At the DFT-PBEsol level, Na3Li3Cl4Br2 (C2/m) shows an atomic volume of 20.5 Å^3/atom.
At the DFT-PBE level, monoclinic Al1 As2 Ga2 Sb1(010) surface (No. 8) (8.4 Å thick film) shows a surface energy per unit area of 0.54 J m-2.